First-principles data

MgZn4S5 (space group I-4m2)
functional: PBE
hole eff. mass (directional harmonic avg.): 0.447 m_e

monoclinic platinum nickel silicide (Pt3NiSi4) (space group P21/m, No. 11)
functional: PET-OMat-S (machine-learned potential)
E_form: -0.6 eV/atom